{"formula": "hexagonal Zn3Pt2La", "sg": "P6/mmm", "xc": "r2SCAN meta-GGA", "cell length a [Å]": 5.465, "c-axis lattice parameter [Å]": 4.205}
{"formula": "tetragonal NiCaGe", "sg": "P4/nmm", "case": "Ga dopant on a Ge site, 1 in 8", "xc": "PET-OMat-S (machine-learned potential)", "ΔE_sub [eV]": 0.30}
{"formula": "Y4RuCu3", "sg": "P4/mmm", "case": "(110) surface, 12.0 Å film", "xc": "BEEF-vdW", "remark": "doubtful: it includes the strain energy of another functional's geometry", "γ_surf [J m⁻²]": 1.23}
{"formula": "gamma-InSe", "case": "free-standing 2D crystal, 2 layers", "xc": "GW (G0W0 from r²SCAN)", "theoretical Eg^dir [eV]": 2.331, "experiment": "bulk InSe (rhombohedral, R3m): smallest direct gap 1.35 eV"}
{"formula": "orthorhombic BiAg3Se4", "sg": "Pmn21", "case": "neutral vacancy on the Se sublattice (site 1 of 3), 32-atom cell", "xc": "DFT (PBEsol)", "remark": "doubtful: the cells may differ in a second way, such as a distortion that only some of them made, so their differences needn't come from the stated change", "average DOS within approximately ±0.4 eV of the Fermi level [states/eV per atom]": 0.513}
{"formula": "orthorhombic Ga2Pd3Mg3(001) surface", "sg": "Cmcm", "case": "13.1 Å film", "xc": "HSE06 hybrid DFT", "average DOS within approximately ±0.2 eV of the Fermi level [states/eV per atom]": 0.284}
{"formula": "CaPtAl3", "sg": "Fmm2", "xc": "BLYP", "average DOS within approximately ±0.4 eV of the Fermi level [states/eV per atom]": 0.460}
{"formula": "rhombohedral NiF3", "sg": "R-3", "xc": "r2SCAN meta-GGA", "magnetic moment [μB per atom]": 0.25}
{"formula": "double perovskite RuGdSr2O6", "case": "neutral vacancy on the Ru sublattice, 40-atom cell", "xc": "DFT (PBEsol)", "remark": "not the ground state", "total magnetic moment per cell [Bohr magnetons]": 32, "largest on-site spin moment [Bohr magnetons]": 6.738}
{"formula": "trigonal AgCo", "sg": "P-3m1", "xc": "DFT-LDA", "remark": "doubtful: it includes the strain energy of another functional's geometry", "enthalpy of formation [eV/atom]": 0.41}
{"formula": "monoclinic AgLaSrSe3", "sg": "P21/m", "xc": "WC", "remark": "doubtful: it includes the strain energy of another functional's geometry", "enthalpy of formation [eV/atom]": -1.61}
{"formula": "tetragonal AuMoV2(001) surface", "sg": "P4/nmm", "case": "12.3 Å film", "xc": "DFT (PBEsol)", "work function φ [eV]": 4.99}